Calculated properties

* CeAuBr6 (C2/m): r²SCAN+rVV10 effective mass m_n* for electrons 3° away from the c axis 1.8 mₑ, m_e* along b 3.2 mₑ
* Sm2Cu2In (P4/mbm): r²SCAN density of electronic states at ε_F 0.71 per eV per atom
* CaMg2Ir (Pnma): r²SCAN density of electronic states at ε_F 0.41 per eV per atom
* La4Bi2O9 (P1): r²SCAN mean Bader atomic volume of lanthanum 21.0 Å^3, mean Bader atomic volume of bismuth 27.2 Å^3, mean Bader atomic volume of oxygen 17.5 Å^3